DFT results

compound & symmetry & case & functional & remark & result \\
\hline
VFeRh2 & I4/mmm & - & r2SCAN + SOC & - & magnetic anisotropy constant -0.46 MJ/m³; magnetic anisotropy energy -0.077 meV per magnetic atom \\
rubidium hexachloroplatinate & #225 & free holes & HSE06 + SOC & - & Seebeck coefficient at 900 K (doping 1e+18 per cm³) 814 μV/K; Seebeck coefficient at 900 K (doping 1e+19 per cm³) 616 μV/K; Seebeck coefficient at 900 K (doping 1e+20 per cm³) 417 μV/K; Seebeck coefficient at 900 K (doping 1e+21 per cm³) 217 μV/K \\
CuNbO3 & C2/m & Ni on Nb's site, site 4h at 0 0.2 0.5, in the growth that favours it most & r2SCAN with HSE06 band edges & - & formation energy with Fermi level at valence band top (charge -3) 4.47 eV \\
W2RhPt intermetallic & #123 & - & r²SCAN & - & field gradient Vzz (W) 4.73 ×10²¹ V/m²; field gradient Vzz (Pt) -10.2 ×10²¹ V/m²; field gradient's asymmetry (Pt) 0.00 \\
V2Co2Au intermetallic & #127 & - & r²SCAN & - & field gradient Vzz (Au) 12.2 ×10²¹ V/m²; field gradient's asymmetry (Au) 0.00; quadrupole coupling size (Au) 161 MHz; highest NQR line (Au) 80.5 MHz \\
TaSb2 (10-1) (C2/m)/GeO2 (10-11) (P3_121) junction & - & - & r2SCAN+rVV10 & - & interface dipole -0.60 eV \\
ScCrPd4Ga2 intermetallic & #123 & - & r2SCAN + SOC & - & orbital moments (spins along c, Cr) -0.001 μB; orbital moments (spins along a, Cr) -0.004 μB \\
VCa2O4Cl & #57 & Cl-on-O antisite defect (Cl_{O}), crystallographic site 8e at (0.46, 0.23, 0.62), synthesis conditions most favoring the defect & r2SCAN with HSE06 band edges & further charges may be stable & formation energy with Fermi level at valence band top (charge +1) -1.23 eV \\
barium strontium bismuth oxide Ba3SrBi2O9 & #164 & - & HSE06 + SOC & - & undoped conductivity over relaxation time (a, 900 K) 0.0020 ×10¹⁸ per Ω m s; undoped conductivity over relaxation time (c, 900 K) 0.0012 ×10¹⁸ per Ω m s \\
Pd3Au2Bi & Cmmm & - & r²SCAN & - & field gradient Vzz (Au) -7.94 ×10²¹ V/m²; field gradient's asymmetry (Au) 0.26; quadrupole coupling size (Au) 105 MHz; highest NQR line (Au) 53.1 MHz \\
Ba6TeS4 & #63 & - & r2SCAN+rVV10 & - & energy above hull 38 meV/atom; cohesive energy 4.69 eV/atom; states at Fermi level 0.33 per eV per atom; unenhanced Sommerfeld coefficient 8.6 mJ/(mol K²); formation energy with spin-orbit coupling -2.126 eV/atom \\
Cu2CdGeSe2S2 & C2 & F on Se's site & HSE & - & transition level above valence band (+1/-1) 0.98 eV; transition level below conduction band (+1/-1) 0.22 eV \\
Bi2Cu2CeLaSb2 & #99 & - & r2SCAN+rVV10 & - & mean Bader basin volume (La) 23.0 Å³; mean Bader basin volume (Ce) 21.9 Å³; mean Bader basin volume (Cu) 15.1 Å³; mean Bader basin volume (Bi) 33.3 Å³; mean Bader basin volume (Sb) 30.0 Å³ \\
FeMgP4O12 & #15 & evaluated at temperature T = 600 K & r2SCAN+U & - & lattice thermal conductivity within one 100 nm grain (a) 1.4 W/(m K); lattice thermal conductivity within one 100 nm grain (b) 1.7 W/(m K) \\
calcium metavanadate & #15 & evaluated at temperature T = 300 K & r²SCAN & - & lattice thermal conductivity (a) 2.4 W/(m K); lattice thermal conductivity (b) 1.8 W/(m K); lattice thermal conductivity (c) 4.6 W/(m K) \\
KYTe2 & R-3m & - & r2SCAN + SOC & - & undoped carriers of each sign (600 K) 1.4e+14 per cm³ \\